DFT results

luzonite Ga<sub>0.75</sub>Al<sub>0.25</sub>As, manganese interstitial defect, chemically ordered alloy
functional: HSE06 hybrid DFT
distance from the Mn atom to its nearest neighbour, As (charge +1): 2.44 Å